| crystal | space group | system | functional | remark | result |
|---|---|---|---|---|---|
| Ni3Sb | Pmmn | (100) surface, 6.4 Å film | PBE | - | surface energy 1.16 J/m2 |
| Sn3SeS2O3 | - | 2D form | PBEsol | doubtful | electron affinity 4.60 eV |
| Cu2InAlO4 | P-1 | Pb_Al center, 1-in-4 replacement | PBE | - | theoretical widest gap near the Fermi level 1.151 eV; theoretical gap between filled and empty levels 0.000 eV |
| Sb2SeTe2 | R-3m | 2D form, 2 layers thick | PBE+D3(BJ) | - | ionization energy 5.10 eV |
| As2Si3O9 | P63/m | 2D form, 2 layers thick | HSE06 | - | electron affinity 1.04 eV |
| Cu2Ga2S3Se | C2 | neutral Cu_Ga center, 32-atom cell, μi = μi(pure element) | MACE-MPA-0 (machine-learned potential) | - | defect formation energy 1.19 eV |
| (11-20) LiZnSb surface | P63mc | 8.7 Å slab | r2SCAN | - | electron affinity 3.25 eV |
| Zn6S5Se | Cm | P_S center (site 1 of 5), 1-in-10 replacement | LDA | doubtful | net spin moment of the cell 0.000 μB; largest spin moment on one atom 0.000 μB |